Simulation summary

1. aqueous [Al(C2H4NO2)3] complex, octahedral, singlet, ligand bound by 3 amine N and 3 carboxyl O; ligand, in any protonation state: glycinate: ωB97M-V/SMD//B3LYP-D4 with no outer waters IAO partial charge of Al 1.40 e, mean intrinsic atomic orbital charge per glycinate ligand -0.47 e, intrinsic atomic orbital (IAO) charge of the most positive hydrogen 0.349 e